First-principles data

the aqueous cleavage of the Ge-O bond of GeH(GeH3)2-OH (a cluster model of germanium) by HF with H3O⁺, 3 further explicit waters, etchant at 1 mol/L, its parts already together, associative path / PBE0-D3(BJ)/SMD//B3LYP-D4 (remark: this method missed its lab check) / Gibbs free energy of the reactant complex relative to the separated reactants at 25 °C 6.8 kJ/mol / Gibbs energy of the addition intermediate at 25 °C measured from the isolated reactants 12.7 kJ/mol / free energy of the product complex with respect to the isolated reactants at 25 °C -3.0 kJ/mol